Calculated properties

Crystal & Symmetry & System & Theory & Remark & Result \\
\hline
AuNi$_7$Ag$_{23}$KF$_{48}$ & P$\bar{1}$ & - & r²SCAN+U & the magnetic order is undecided & net magnetization 0.06 μB/atom \\
Ge$_2$TeSe$_3$ & C2 & - & HSE06 & - & calculated min. direct gap 2.20 eV; calculated E$_g$^SOC 1.65 eV \\
Al$_4$Sc$_6$B$_9$ & P$\bar{3}$m1 & - & r2SCAN & - & cell volume per atom 12.3 Å³ per atom \\
Si3C & I-42d & - & HSE06+D3 & - & net magnetization 0.00 μB/atom \\
HgTi$_2$BC & R$\bar{3}$m & (0001) slab & r2SCAN & - & E$_{vac}$ − E$_F$ 4.52 eV \\
Mg$_3$B$_2$N$_4$ & P2/c & (11$\bar{2}$) slab & r2SCAN & - & surface energy 0.77 J m⁻² \\
Al$_4$ZnMgAs$_4$Te$_2$ & Pmc2$_1$ & - & r2SCAN & - & K$_0$ 62 GPa \\
SrLa3Al4O12 & R-3m & - & r2SCAN & the magnetic order is undecided & net magnetization 0.00 μB/atom \\